DFT results

At the PBE+D4 level, Ga<sub>2</sub>AlSbAs<sub>2</sub> (I-4m2, No. 119) shows an atomic volume of 24.8 Å^3/atom. At the PET-MAD-S 1.6 (machine-learned potential) level, In<sub>2</sub>GaN<sub>3</sub> (Imm2, No. 44) shows an atomic volume of 14.1 Å^3/atom. According to MACE-MPA-0 (machine-learned potential), Al<sub>6</sub>N<sub>5</sub>P (Cm, No. 8) has an atomic volume of 12.1 Å^3/atom. At the PBE+D3(BJ) level, WMoSSe3 (P3m1) (+2% biaxial strain in the (0001) plane) shows an atomic volume of 19.8 Å^3/atom.